DFT results

compound & space group & system & method & result \\
\hline
ScRu2RhGa4 & R-3m & - & WC & DOS within ~0.4 eV of E_F 0.373 states/eV per atom \\
Co3Ni & P-6m2 & - & PBEsol & DOS within ~0.4 eV of E_F 1.014 states/eV per atom; spin polarisation in the vicinity of the Fermi level -59.74 %; maximum atom-resolved spin moment 1.622 Bohr magnetons \\
Zr3Ti2C4N & Imm2 & - & r2SCAN & DOS within ~0.4 eV of E_F 0.178 states/eV per atom; mixing energy relative to Ti5C4N and Zr5C4N in the Immm structure 78.95 meV atom⁻¹ \\
TiHf2TaSe8 & C2/m & - & r2SCAN+D3(BJ) & unit-cell parameter a 13.87 Å; length of lattice vector b 3.625 Å; lattice constant c 12.59 Å; theoretical density 7.178 g/cm³; mean NN distance 2.592 Å; angle β between the conventional lattice vectors a and c 117.2 degrees \\
PdPt5NiSn & Pmmm & - & SOGGA & cell volume per atom 15 Å³/atom \\
RhNi4Cu4 & I4/mmm & (110) facet, film thickness 10.7 Å & HSE06 & net magnetic moment μ 0.5 μB per atom \\
TaNb2C3 & P4/nmm & (100) facet, film thickness 6.3 Å & HISS+SOC & DOS within ~0.2 eV of E_F 0.310 states/eV per atom \\
Sc3NiAl3Si2 & P-62m & (10-10) facet, film thickness 5.7 Å & vdW-DF2 & theoretical band gap 0.0 eV \\